{"formula": "InAlP2", "sg": "P-4m2", "case": "La on Al's site", "xc": "DD-RSH-CAM", "distance from the La atom to its nearest neighbour, P (charge 0) [Å]": 2.77, "displacement of the La atom from the lattice site (charge 0) [Å]": 0.03}